DFT results

SrMgZnAl2 (I-4m2), on the lattice of SrMgZnGa2 / r²SCAN / density of states within about 0.2 eV of the Fermi level: 0.393 states/eV per atom / Drude plasma energy (mean over directions): 5.484 eV / Drude plasma energy (in the basal plane): 5.072 eV / Drude plasma energy (along c): 6.226 eV / resistivity times mean free path, ρλ (mean over directions): 13.87 10⁻¹⁶ Ω m² / resistivity times mean free path, ρλ (in the basal plane): 15.67 10⁻¹⁶ Ω m²
InMg7 (No. 225) / PBEsol+D3 / density of states within about 0.2 eV of the Fermi level: 0.416 states/eV per atom
RuZr2HfN4 (No. 187) / HSE / density of states within about 0.2 eV of the Fermi level: 0.313 states/eV per atom
TiNbMo2O6 (R3) / GGA-PBEsol / density of states within about 0.2 eV of the Fermi level: 0.671 states/eV per atom / spin polarisation near the Fermi level: -16.23 % / largest spin moment on one atom: 0.338 μB
SnHf2 (No. 194) / optB88-vdW (remark: doubtful) / density of states within about 0.2 eV of the Fermi level: 0.439 states/eV per atom
MoZn7 (Fm-3m) / rSCAN / density of states within about 0.2 eV of the Fermi level: 0.275 states/eV per atom
PdTaGe (No. 187) / HSE / density of states within about 0.2 eV of the Fermi level: 0.563 states/eV per atom
V2TaTiGe2 (No. 99) / r²SCAN / density of states within about 0.2 eV of the Fermi level: 0.406 states/eV per atom
GeVCSn (No. 9), at 5 GPa / GGA-PBEsol / density of states within about 0.2 eV of the Fermi level: 0.474 states/eV per atom
NiRh2ScB (No. 123) / WC / density of states within about 0.2 eV of the Fermi level: 0.067 states/eV per atom
TiZrCu (I4mm) / r²SCAN / density of states within about 0.2 eV of the Fermi level: 0.572 states/eV per atom / mean Fermi velocity: 3.444 10⁵ m/s / Drude plasma energy (mean over directions): 3.393 eV / Drude plasma energy (in the basal plane): 3.636 eV / Drude plasma energy (along c): 2.844 eV / resistivity times mean free path, ρλ (mean over directions): 17.74 10⁻¹⁶ Ω m²
NiRh2LiC (No. 123), constrained to the MgRh2NiC lattice / PBEsol+SOC / density of states within about 0.2 eV of the Fermi level: 0.883 states/eV per atom / largest spin moment on one atom: 0.006 μB